Computed values

Within r2SCAN+rVV10, BSeF [P3m1] is found to have an isochoric specific heat capacity (298 K) of 0.508 kJ/(kg K).
Within r2SCAN+rVV10, Ag2In2TeS3 [#5] (for T = 300 K) is found to have a phonon thermal conductivity in the a direction inside one 100 nm grain of 0.57 W/m·K, a κL ∥ b (within one 100 nm grain) of 0.44 W/m·K and a phonon thermal conductivity in the c direction inside one 100 nm grain of 0.52 W/m·K.
Sr4CrTaO8 [#65] was studied in r2SCAN+U, where its rms atomic displacement of strontium per Cartesian direction at 0 K equals 0.040 Å, its rms atomic displacement of chromium per Cartesian direction at 0 K equals 0.035 Å, its rms atomic displacement of tantalum per Cartesian direction at 0 K equals 0.026 Å and its rms atomic displacement of oxygen per Cartesian direction at 0 K equals 0.059 Å.
Holes in the valence band of tetragonal BaC2 [#139] was studied in HSE06 with spin–orbit coupling, where its absolute Seebeck coefficient S(T = 600 K) at doping level N = 1e+18 cm⁻³ equals 854 μV K⁻¹, its absolute Seebeck coefficient S(T = 600 K) at doping level N = 1e+19 cm⁻³ equals 656 μV K⁻¹, its absolute Seebeck coefficient S(T = 600 K) at doping level N = 1e+20 cm⁻³ equals 457 μV K⁻¹ and its absolute Seebeck coefficient S(T = 600 K) at doping level N = 1e+21 cm⁻³ equals 256 μV K⁻¹.
Within r2SCAN, Sr2MgGe2O7 melilite is found to have a formation enthalpy of -2.61 eV atom⁻¹.
CrB-type YSi [Cmcm] was studied in r2SCAN, where its high-energy cut-off of the phonon spectrum equals 42 meV.
Within r2SCAN+U, V(SeO3)2 [#14] (for T = 600 K) is found to have a cubic force at classical thermal amplitudes (% of harmonic) of 21, a 4ph percentage of the scattering rate of heat-carrying modes of 23 and a coherence contribution to lattice thermal conductivity in percent of 26.
Fe3Al2Si3 [#2] (for T = 300 K) was studied in r2SCAN, where its cubic force at classical thermal amplitudes (% of harmonic) equals 12, its 4ph percentage of the scattering rate of heat-carrying modes equals 3 and its coherence contribution to lattice thermal conductivity in percent equals 4.
Cu3TaTe2S2 [#35] was studied in r2SCAN, where its static εr equals 7.5.
PbSe [#63] was studied in r2SCAN with spin–orbit coupling (remark: The undoped crystal's own electrons and holes change the coefficient by 10 μV/K or more up to 10¹⁹ per cm³ at 900 K, and the second set's often at heavier doping and lower temperature too. Those values hang on the gap, and on giving electrons and holes the same relaxation time. r2SCAN usually makes a gap too narrow. HSE06 gives these bands a gap of 0.88 eV), where its intrinsic Seebeck coefficient at 600 K with DOS scattering equals -99 μV K⁻¹ and its intrinsic Seebeck coefficient at 900 K with DOS scattering equals -68 μV K⁻¹.
CsHoCoSe3 [#63] was studied in r2SCAN+rVV10, where its average Cs vibrational frequency ωav equals 59 cm-1, its average Ho vibrational frequency ωav equals 101 cm-1, its average Co vibrational frequency ωav equals 171 cm-1 and its average Se vibrational frequency ωav equals 141 cm-1.
Within r2SCAN, NaHg2O2I [#180] is found to have a thermal expansion contribution to the band gap temperature coefficient at room temperature of -0.05 meV/K, a lattice expansion contribution to the zero-point renormalization of the band gap of -6 meV and a ΔEg(300 K) from thermal expansion (incl. zero-point) of -17 meV.
Ba2MgP2 [#36] was studied in r2SCAN with spin–orbit coupling, where its intrinsic a-axis conductivity normalised by the relaxation time τ at 600 K equals 4.9e-05 ×10¹⁸ per Ω m s, its intrinsic a-axis conductivity normalised by the relaxation time τ at 900 K equals 0.0051 ×10¹⁸ per Ω m s, its conductivity-to-relaxation-time ratio (undoped, b direction, 600 K) equals 1.4e-05 ×10¹⁸ per Ω m s, its conductivity-to-relaxation-time ratio (undoped, b direction, 900 K) equals 0.0014 ×10¹⁸ per Ω m s, its c-axis electrical conductivity per relaxation time σ/τ of the undoped material at 600 K equals 1.7e-05 ×10¹⁸ per Ω m s and its c-axis electrical conductivity per relaxation time σ/τ of the undoped material at 900 K equals 0.0020 ×10¹⁸ per Ω m s.
Within r2SCAN, NaSr2AlP3 [#12] is found to have a root mean square displacement (RMSD) of Na along the crystallographic a axis at 298 K of 0.179 Å, a b-axis RMS displacement of Na at 298 K of 0.112 Å, an rms thermal displacement of Na atoms parallel to c at 298 K of 0.195 Å, a root mean square displacement (RMSD) of Sr along the crystallographic a axis at 298 K of 0.107 Å, a b-axis RMS displacement of Sr at 298 K of 0.109 Å and an rms thermal displacement of Sr atoms parallel to c at 298 K of 0.095 Å.
Rb2Pd3S4 [Fddd] (at 300 K) was studied in r2SCAN, where its phonon thermal conductivity in the a direction inside one 100 nm grain equals 2.5 W/m·K, its κL ∥ b (within one 100 nm grain) equals 2.5 W/m·K and its phonon thermal conductivity in the c direction inside one 100 nm grain equals 0.25 W/m·K.
Within r2SCAN with spin–orbit coupling, CB electrons in SnW2O8 [#13] is found to have an absolute Seebeck coefficient S(T = 300 K) at doping level N = 1e+18 cm⁻³ of -482 μV K⁻¹, an absolute Seebeck coefficient S(T = 300 K) at doping level N = 1e+19 cm⁻³ of -287 μV K⁻¹, an absolute Seebeck coefficient S(T = 300 K) at doping level N = 1e+20 cm⁻³ of -121 μV K⁻¹ and an absolute Seebeck coefficient S(T = 300 K) at doping level N = 1e+21 cm⁻³ of -40 μV K⁻¹.